DFT results

Sr2CuO4 (I4/mmm) by WC -> density of states within about 0.2 eV of the Fermi energy 0.592 states/eV per atom
SrZnCu2As2 (P-3m1) by r²SCAN -> density of states within about 0.2 eV of the Fermi energy 0.091 states/eV per atom
TiZrIn (I4mm) by PBEsol -> density of states within about 0.2 eV of the Fermi energy 0.719 states/eV per atom, mean carrier speed at the Fermi energy 3.111 10⁵ m/s, direction-averaged ωp 3.355 eV, basal-plane Drude plasma energy ħω_p 3.934 eV, c-axis Drude plasma frequency 1.680 eV, ρ × λ (directional average) 16.23 10⁻¹⁶ Ω m²
BaLa2Se3 (P-3m1) by LDA+SOC -> density of states within about 0.2 eV of the Fermi energy 0.491 states/eV per atom